Calculated properties

r2SCAN on r2SCAN+rVV10 geometries predicts that a surface Pt atom (bonded to H and 9 Pt; 0.2 Å above the adsorbate-free surface's top heavy atom) beside reacted HBr (split into Br (on Pt) and H (on Pt)) on pristine Pt(111) (θ = 0.94 nm⁻²) (remark: other products may be lower) has a Bader charge of Pt (ground state) of -0.04 e and a Bader charge of Pt (with the core hole, counting its charge) of -0.03 e.